1. cyclo[C(C)CCHCHCH]* → CCHCHCHCC* on Ru(0001): harmonic transition-state theory on r2SCAN+rVV10//rev-vdW-DF2 (remark: the same calculation in rev-vdW-DF2 missed its lab check on barriers) log₁₀ of the forward rate constant kf (s⁻¹) at 200 °C 5.1, log₁₀ of the forward rate constant kf (s⁻¹) at 300 °C 6.7, log₁₀ of the forward rate constant kf (s⁻¹) at 400 °C 7.8, log10 kr (s⁻¹) for the reverse reaction at 300 °C 1.8